Calculated properties

| Compound | Symmetry | Functional | Heat of formation [eV per atom] |
|---|---|---|---|
| TlLaTe2 | R3m | DFT-r2SCAN | -1.33 |